interstitial O in amorphous Ga-Zn oxide (Ga:Zn = 2:1) was studied in HSE06 (relaxed in HSE06) (remark: a learned potential made the glass; not checked against measurements, and a related check on crystals missed), where its site-to-site scatter (1σ) of the effective correlation energy U equals 0.44 eV.